Simulation summary

Task: estimate the DFT-r2SCAN result for MoCaB4 in P6/mmm.
Answer: electrons per atom (filled shells, Mo 4d) 5.0, band centre from the Fermi level (filled shells, Mo 4d) -4.16 eV, electrons per atom (filled shells, B 2p) 2.6 and band centre from the Fermi level (filled shells, B 2p) -4.85 eV